Computed values

PBEsol run on Ga6PAs5 (space group P3m1), -2.4% biaxial strain in the (10-10) plane finished: harmonic mean of the directional hole effective masses = 0.139 mₑ, E_strained − E_unstrained = 13.55 meV per atom, average in-plane stress (tensile positive) = -4.048 GPa